Computed values

orthorhombic Ti₃TaO₈ in C222, #21 | LDA | maximum local spin moment 0.061 Bohr magnetons
trigonal ReTiS₄ in P3̄m1, #164 | optB88-vdW | maximum local spin moment 0.002 Bohr magnetons